Computed values

Within LDA, Mo4Se3 in R-3m (remark: without LO-TO splitting) is found to have an ω_max(Γ) of 344 cm-1. Within GGA-PBEsol, Fe3Co4Ge in P4/mmm (remark: without LO-TO splitting) is found to have an ω_max(Γ) of 302 cm-1.